crystal & symmetry & system & method & volume calculated with the PBEsol functional [A^3/atom] & PBEsol formation energy [eV per atom] \\
\hline
tetragonal Nb$_{4}$CoSi & P4/mcc & compare: mixture & DFT-PBEsol & 15.60 & -0.392 \\
Sr3Hg3Sn2 & Cmcm & compare: mixture & DFT-PBEsol & 29.12 & -0.614 \\